First-principles data

With DFT (r2SCAN), we obtain for TiPt (Pnma) a DOS at the Fermi level of 0.561 per eV per atom.

With r2SCAN+U, we obtain for La4Fe3O12 (R-3) a DOS at the Fermi level of 0.17 per eV per atom.